Calculated properties

AlCl3 adsorbed on β-Si3N4(0001) with 6.0 NH2 and 6.0 NH per nm², coverage 0.67 per nm², intact; HSE06-D3//r2SCAN+rVV10 (remark: not checked against measurements; counts from the monomer, though the vapour can be largely dimers); adsorption energy (negative if bound): -2.56 eV
a single Ti adatom on Cu(111); PBEsol (remark: the same calculation in r2SCAN+rVV10 missed its lab check on barriers); hopping diffusion barrier in the easiest direction: 0.017 eV
isolated Na⁰–Cu⁰ atom pair, lowest-energy electronic solution found, classical scattering integral over the repulsive part of the pair potential, Na impact on Cu at rest, energy as E_lab; scalar-relativistic r2SCAN (remark: not checked against measurements); nuclear stopping cross section (at 136 eV): 144 eV Å²; nuclear stopping cross section (at 409 eV): 254 eV Å²; nuclear stopping cross section (at 1362 eV): 399 eV Å²; nuclear stopping cross section (at 4085 eV): 550 eV Å²
4-formula-unit SrTiO3 perovskite supercell with 1 Hf substituted for Ti, (111) film at -2% biaxial strain, space group P1, pseudocubic axes a ≤ b ≤ c, single domain at 0 K and fixed strain; r2SCAN+rVV10 with PBEsol's Born charges and ε∞ (remark: this method missed its lab check; for one orientation of the dopants; seems to include a switch that may be irreversible; the cell is polar, so this may be a frozen ferroelectric's response; omits the quantum motion that keeps real SrTiO3 non-polar); permittivity between fields of ±1 MV/cm (normal to the film): 191; polarization induced by 1 MV/cm (normal to the film, in the stiffer sense): 9.49 μC/cm²; energy density stored at 1 MV/cm (normal to the film, in the stiffer sense): 3.75 J/cm³
decomposition of adsorbed cyclo[CH(O)CH2CH2CHCHCH] to adsorbed 1,3-cyclohexadiene and adsorbed O on Ru(0001), chd: 1,3-cyclohexadiene; RPBE//rev-vdW-DF2; activation barrier from the adsorbed reactant: 0.65 eV
gaseous SiFClBrI⁻, doublet, anion of: bromochlorofluoroiodosilane; ωB97X-D3(BJ); Si-F distance: 1.620 Å; Si-Cl distance: 2.109 Å; Si-Br distance: 2.392 Å; Si-I distance: 2.693 Å; Br-Si-Cl angle: 101 degrees; Br-Si-F angle: 97 degrees
vapor-phase elimination of atomic Br from CF2Br to give CF2; r2SCAN-D4//ωB97X-D3(BJ) (remark: not checked against measurements); bond dissociation energy at 0 K: 1.83 eV
stack of α-In2Se3-type In2S3 (fourfold side down), α-In2Se3-type In2S3 (fourfold side down) and α-In2Se3-type In2S3 (fourfold side up) (bottom to top) in AbBcA BaAcB AcBbA stacking, stacking written from the bottom layer up, anion sites capitalized; rev-vdW-DF2 (remark: not checked against measurements; rough, as the gap is nearly or fully closed); mean electrostatic potential at layer 2's atoms minus layer 1's (from the bottom): -1122.4 mV; mean electrostatic potential at layer 3's atoms minus layer 2's (from the bottom): 82.2 mV
N dangling bond (backed by two Si) near the interface of Si3N4 on Si(001), located in Si, interface 1 at a distance of 0.7 Å; HSE06 (remark: one site in one model; this method failed its lab check); transition level above valence band of Si (+1/-1): 0.03 eV; transition level below conduction band of Si (+1/-1): 1.10 eV; transition level above valence band of amorphous Si3N4 (+1/-1): 1.54 eV; transition level below conduction band of amorphous Si3N4 (+1/-1): 2.90 eV
gas-phase EI fragmentation pathway MnBr(CO)4 + e⁻ → Mn(CO)4 + Br⁺ + 2e⁻; B2GP-PLYP-D3(BJ)//ωB97X-D3(BJ) (remark: not checked against measurements; a ground state's spin is unsure; spin-contaminated); thermochemical threshold energy at 0 K: 15.16 eV
gas-phase reaction Ru(cyclo[CHCHCHCHN])(EtCp) + SiH(NH2)3 → RuH(EtCp) + Si(NH2)3(cyclo[NCHCHCHCH]), second reactant: a molecular model of a hydride on nitride; surface modeled: silicon nitride; ωB97X-D3(BJ); reaction entropy at 298 K and 1 bar: 25.4 J/(mol K); zero-point contribution to the reaction enthalpy: -5.5 kJ/mol
diamond cubic Si (Fd-3m), Pt_Si, charge +1, spin 1/2, about C3v symmetry, nucleus: Si with 3 Si at 2.35 to 2.36 Å and 1 Pt at 2.37 Å, with the most spin; PBEsol on HSE06 geometries (remark: the isotropic part lacks core polarization); isotropic ²⁹Si hyperfine coupling a: -50.0 MHz; axial ²⁹Si hyperfine coupling b (A∥ = a + 2b): -22.0 MHz
lone NO molecule on a substrate-free, pristine SiO2 sheet with the hexagonal bilayer structure, in its physisorption well on the way in; rev-vdW-DF2 on r2SCAN+rVV10 geometries; net spin moment: 1 μB
amorphous In-Zn mixed oxide with a molar In-to-Zn ratio of 2:1, O atom (neighbours Zn at 1.96 Å (which has 4 O), Zn at 1.97 Å (3 O), In at 2.19 Å (6 O), In at 2.41 Å (6 O); 3.52 Å from the defect) at an O vacancy (charge +1; the missing O was bonded to 1 In and 2 Zn; nearest metals Zn at 1.8 Å, In at 2.1 Å, Zn at 2.5 Å, In at 3.5 Å and In at 3.5 Å); LAK on r2SCAN geometries (remark: not checked against measurements; a learned potential made the glass; this form is never the stable one in HSE06); isotropic ¹⁷O hyperfine coupling: -33.4 MHz; principal ¹⁷O hyperfine value (smallest in size): -24.0 MHz; principal ¹⁷O hyperfine value (middle in size): -24.1 MHz; principal ¹⁷O hyperfine value (largest in size): -52.1 MHz
gas-phase dissociation TiCp2⁺ → TiCp⁺ + Cp; ωB97M-V//ωB97X-D3(BJ) (remark: not checked against measurements); dissociation energy at 0 K: 4.45 eV
SiO2/Si0.75Ge0.25(001) interface with the Si0.75Ge0.25 strained to Si, Si dangling bond (backed by two Si and one Ge, a centre of the Pb family) near the interface, 0.9 Å into the Si0.75Ge0.25 from interface 1, total charge -1, reaction: Si-H + H in a bond of the channel → bare Si + H2; HISS + transition-state theory with a kT/h prefactor (remark: one path at one site in one model; the bonds that change differ from those named; the same calculation in HSE06 missed its lab check); log10 of the zero-point-corrected forward rate per second (at 125 °C): 0.1; log10 of the zero-point-corrected forward rate per second (at 400 °C): 5.6
a Si vacancy near the interface of HfO2 on Si(001), 1.7 Å into the Si from interface 1, the upper (001) face of Si against HfO2, at a site bonded to 4 Si; HSE06 (remark: one site in one model; a metastable level; not converged with the cell's size; this method missed its lab check); transition level above valence band of Si (0/-1): 0.66 eV; transition level below conduction band of Si (0/-1): 0.47 eV; transition level above valence band of amorphous HfO2 (0/-1): 2.85 eV; transition level below conduction band of amorphous HfO2 (0/-1): 2.70 eV
α-Al2O3, Va_O–Mg_Al pair, ground-state structure at each charge state q; r2SCAN (remark: not checked against measurements); relaxation volume (charge -1, Fermi level at the valence band top): 2.9 Å³; relaxation volume (charge -1, Fermi level at the conduction band bottom): -5.0 Å³; slope of the formation energy with tensile biaxial strain in the (001) plane (charge -1, Fermi level at the valence band top): -164 meV/%; slope of the formation energy with tensile strain under uniaxial stress along [100] (charge -1, Fermi level at the valence band top, minimum over orientations): -67 meV/%; slope of the formation energy with tensile strain under uniaxial stress along [100] (charge -1, Fermi level at the valence band top, maximum over orientations): -51 meV/%
ZnF2(110), reaction Zn* + 2 F* + Si(CH3)3(OCH3)(g) → Zn vacancy + ZnF(OCH3)(g) + SiF(CH3)3(g) at a top Zn atom (originally bonded to 5 F), 1.65 nm² cell; r2SCAN+rVV10 (remark: this method missed its lab check on which materials etch); overall reaction energy per atom removed: 3.84 eV
isolated Br⁰–Rb⁰ atom pair, lowest electronic state found, unrestricted calculation; scalar-relativistic r2SCAN; net number of unpaired spins (2.4 Å apart): 0.00
gas-phase dissociative ionization e⁻ + AuMe(CO) → AuMe + CO⁺ + 2 e⁻; r2SCAN-D4//ωB97X-D3(BJ) (remark: not checked against measurements); thermochemical threshold energy at 0 K: 15.53 eV
the gas-phase dissociative electron attachment e⁻ + RhMeF2 → RhMeF + F⁻; r2SCAN-D4//ωB97X-D3(BJ) (remark: not checked against measurements); thermochemical threshold energy at 0 K: 1.14 eV
gas-phase oxidative addition Pt(CH3)2(cod) + SiH4 → PtH(SiH3)(CH3)2(cod), cod: 1,5-cyclooctadiene; PW6B95-D3(BJ)//ωB97X-D3(BJ) (remark: the same calculation in ωB97M-V missed its lab check on transition metals' reaction enthalpies; a species has a lower, rearranged form); reaction enthalpy at 298 K: 16.6 kJ/mol
sphalerite (ZnS), Ge_Zn, ground-state structure at each charge state q; HSE06 (remark: not checked against measurements); isotropic principal value of the elastic dipole (positive if it expands the crystal) (charge +1, Fermi level at the valence band top): 4.7 eV
Rh(CH2CHCH2)3/Rh(211) adsorption system; detailed balance with unit sticking on optB88-vdW//rev-vdW-DF2 (remark: the same calculation in rev-vdW-DF2 missed its lab check on binding energies; some starts fell apart, so it may be short-lived); log10 of the desorption rate constant in s⁻¹ (200 °C): -27.0; log10 of the desorption rate constant in s⁻¹ (300 °C): -19.2; log10 of the desorption rate constant in s⁻¹ (400 °C): -13.7
unsupported r-HfO2(111) film (R3, 5 cation layers), indexed on a 5.1 × 5.1 × 5.1 Å cell, in-plane lattice relaxed, with areas as cut, bare, faces named by its polarization as cut; LDA on r2SCAN+rVV10 geometries (remark: not checked against measurements); energy of the crystal that it was cut from relative to the bulk monoclinic (P21/c) phase: 182.9 meV per cation
gas-phase reaction Ti(iBu)(NMe2)3 → TiH(NMe2)3 + Me2C=CH2; transition-state theory on PBE0-D3(BJ) (remark: not checked against measurements); log10 of the high-pressure rate constant in s⁻¹ (200 °C): -2.5; log10 of the high-pressure rate constant in s⁻¹ (300 °C): 0.2; log10 of the high-pressure rate constant in s⁻¹ (400 °C): 2.1
W (Im-3m), suspended (100)-oriented film, 1.75 nm in thickness,, [001] transport, 11 ML slab, 300 K; r2SCAN (remark: not checked against measurements); ballistic conductance per width: 15.6 G₀/nm; ballistic conductance per cross-sectional area: 0.695 ×10¹⁵ S/m²; ratio to the bulk's ballistic conductance per area: 0.794; ratio to the bulk's conductivity (at the same constant relaxation time): 0.386
amorphous In-Ga-Zn oxide (In:Ga:Zn = 3:1:2), Ga atom (bonded to 5 O; to 4 O without the defect; 3.05 Å from the defect) at an O vacancy holding one H (charge +1; as H on metal; the missing O was bonded to 2 In, 1 Ga and 1 Zn; nearest metals In at 2.0 Å, In at 2.2 Å, Ga at 2.3 Å, Zn at 2.9 Å and Ga at 3.3 Å); HSE06 on r2SCAN geometries (remark: such values missed their lab check; a learned potential made the glass); quadrupole coupling C_Q of ⁷¹Ga: 23.7 MHz
Mo(110)-(2×1)-O (θ = 1/2, 3-fold hollow sites), surface Mo atom (bonded to O and 10 Mo, and to O of the adsorbate; 1.2 Å below the adsorbate-free surface's top heavy atom; one of 2 alike) beside reacted MeSO3H (split into CH3O3S (on Mo) and H (on O)), 0.89 nm⁻² coverage; r2SCAN ΔSCF on r2SCAN+rVV10 geometries (remark: its lab check passed, but had no case like this; other products may be lower); core-level Mo 3d5/2 binding energy (from the Fermi level, calibrated to one measured line): 228.06 eV; core-level Mo 3d5/2 binding-energy shift (relative to the substrate's own line): 0.17 eV; initial-state part of the Mo 3d5/2 shift (relative to the substrate's own line): 0.32 eV; final-state (screening) part of the Mo 3d5/2 shift (relative to the substrate's own line): -0.15 eV
Hf(OEt)4 adsorbed on TiN(111), with a full layer of O in the places of the next N, molecular adsorption, coverage 0.68 nm⁻²; vdW-DF2 (remark: not checked against measurements; an idealized termination; counts from the monomer, though the vapour can be largely dimers; at best metastable, as a reacted form is lower in r2SCAN+rVV10; a bond of the surface opens); adsorption energy (negative if bound): -2.25 eV
gas-phase dissociative ionization e⁻ + ZnH(tBu) → ZnH⁺ + tBu + 2 e⁻; B2GP-PLYP-D3(BJ)//ωB97X-D3(BJ) (remark: not checked against measurements); thermochemical threshold energy at 0 K: 10.40 eV